crystal & space group & theory & result \\
\hline
Nb3SeI4Br3 & P3m1 & r²SCAN+rVV10 & number of electrons in occupied 4p states per Br atom 5.2; occupied Br 4p band centre relative to the VBM -4.04 eV \\
C₁₀H₁₂BN₃O₂ & #7 & r²SCAN+rVV10 & number of electrons in occupied 2p states per C atom 2.8; occupied C 2p band centre relative to the VBM -4.62 eV; number of electrons in occupied 1s states per H atom 0.6; occupied H 1s band centre relative to the VBM -5.55 eV; number of electrons in occupied 2p states per B atom 1.5; occupied B 2p band centre relative to the VBM -5.08 eV \\
β-germanium disulfide & #14 & r²SCAN+rVV10 & number of electrons in occupied 4s states per Ge atom 1.2; occupied Ge 4s band centre relative to the VBM -9.64 eV; number of electrons in occupied 4p states per Ge atom 2.2; number of electrons in occupied 3p states per S atom 4.5; occupied S 3p band centre relative to the VBM -2.07 eV \\
Ba₄BiTe₃ & #221 & r²SCAN+rVV10 & number of electrons in occupied 5p states per Ba atom 6.0; occupied Ba 5p band centre relative to EF -12.96 eV; number of electrons in occupied 6s states per Bi atom 1.9; occupied Bi 6s band centre relative to EF -9.44 eV; number of electrons in occupied 6p states per Bi atom 4.5; occupied Bi 6p band centre relative to EF -0.64 eV \\
Ca₂Mg₃Ag & #194 & r2SCAN meta-GGA & number of electrons in occupied 4d states per Ag atom 9.9; occupied Ag 4d band centre relative to EF -4.88 eV \\
Tl3AsS4 & Pnma & r²SCAN+rVV10 & number of electrons in occupied 6s states per Tl atom 1.9; occupied Tl 6s band centre relative to the VBM -4.07 eV; number of electrons in occupied 6p states per Tl atom 0.9; number of electrons in occupied 4s states per As atom 1.4; occupied As 4s band centre relative to the VBM -13.00 eV; number of electrons in occupied 4p states per As atom 2.7 \\
TiNiC & #189 & r2SCAN meta-GGA & number of electrons in occupied 3d states per Ti atom 2.9; occupied Ti 3d band centre relative to EF -2.98 eV; number of electrons in occupied 3d states per Ni atom 8.7; occupied Ni 3d band centre relative to EF -2.61 eV; number of electrons in occupied 2p states per C atom 3.6; occupied C 2p band centre relative to EF -4.44 eV \\
calcium stannate & #167 & r2SCAN meta-GGA & number of electrons in occupied 5s states per Sn atom 0.6; occupied Sn 5s band centre relative to the VBM -6.35 eV; number of electrons in occupied 5p states per Sn atom 0.9; occupied Sn 5p band centre relative to the VBM -3.52 eV; number of electrons in occupied 2p states per O atom 5.2; occupied O 2p band centre relative to the VBM -1.63 eV \\
La₄Ru₂Zn & #166 & r2SCAN meta-GGA & number of electrons in occupied 3d states per Zn atom 9.9; occupied Zn 3d band centre relative to EF -7.47 eV \\
Ba2UO4 & Pbam & r²SCAN+U & number of electrons in occupied 5p states per Ba atom 5.8; occupied Ba 5p band centre relative to the VBM -13.30 eV; number of electrons in occupied 6d states per U atom 1.5; occupied U 6d band centre relative to the VBM -4.62 eV; number of electrons in occupied 5f states per U atom 2.8; occupied U 5f band centre relative to the VBM -1.28 eV \\
HfZrCuZn & #216 & r2SCAN meta-GGA & number of electrons in occupied 3d states per Zn atom 9.9; occupied Zn 3d band centre relative to EF -7.32 eV \\
Y₂PdAl & #225 & r2SCAN meta-GGA & number of electrons in occupied 4d states per Y atom 2.0; occupied Y 4d band centre relative to EF -2.12 eV; number of electrons in occupied 4d states per Pd atom 9.3; occupied Pd 4d band centre relative to EF -3.12 eV; number of electrons in occupied 3p states per Al atom 2.5; occupied Al 3p band centre relative to EF -1.81 eV \\